compound  system  method  remark  areal Bader charge density of the C [e/nm²]
the fcc Ir(111) / 3.5 C atoms per nm² / fcc Ir(111) junction  listed from the bottom up, close-packed rows parallel, the two leads aligned  r²SCAN  an idealized interface  -1.2